Simulation summary

DFT (r2SCAN) run on InPF6 in R-3m finished: position of the strongest infrared absorption line = 792 cm-1, integrated molar absorption coefficient of the strongest IR line = 1257 km/mol per formula unit, volume-normalised total infrared band strength = 21.55 km/mol per Å³, ratio of strongest-line to total infrared intensity (I_max/I_tot) = 49 %, highest zone-centre vibrational wavenumber excluding the longitudinal-optical (LO) shift = 804 cm-1
DFT (r2SCAN) run on YAgSe2 in P212121 finished: position of the strongest infrared absorption line = 147 cm-1, integrated molar absorption coefficient of the strongest IR line = 336 km/mol per formula unit, volume-normalised total infrared band strength = 11.37 km/mol per Å³, ratio of strongest-line to total infrared intensity (I_max/I_tot) = 30 %, highest zone-centre vibrational wavenumber excluding the longitudinal-optical (LO) shift = 226 cm-1
DFT (r2SCAN) run on GaAlSb2 in R3m finished: position of the strongest infrared absorption line = 316 cm-1, integrated molar absorption coefficient of the strongest IR line = 281 km/mol per formula unit, volume-normalised total infrared band strength = 5.43 km/mol per Å³, ratio of strongest-line to total infrared intensity (I_max/I_tot) = 44 %, highest zone-centre vibrational wavenumber excluding the longitudinal-optical (LO) shift = 320 cm-1
DFT (r2SCAN) run on zircon-type scandium arsenate in I41/amd finished: position of the strongest infrared absorption line = 787 cm-1, integrated molar absorption coefficient of the strongest IR line = 1844 km/mol per formula unit, volume-normalised total infrared band strength = 72.75 km/mol per Å³, ratio of strongest-line to total infrared intensity (I_max/I_tot) = 37 %, highest zone-centre vibrational wavenumber excluding the longitudinal-optical (LO) shift = 912 cm-1